Computed values

Calculations on a free-standing (101) film of 12 cation layers cut from polar orthorhombic (Pca21) HfO2 (polar axis c, with 1 × (F⁻ added on the positive face and O replaced by F on the negative face) per 36 Å² cell) with one-shot HSE06 on r2SCAN+rVV10 orbitals and geometries (remark: not checked against measurements; the k-mesh can miss a band edge) yield an ionisation energy (polarization's positive face) of 7.69 eV, an ionisation energy (polarization's negative face) of 8.10 eV, an electron affinity (polarization's positive face) of 2.37 eV, an electron affinity (polarization's negative face) of 2.78 eV and a computed band gap (counting any surface states) of 5.3 eV.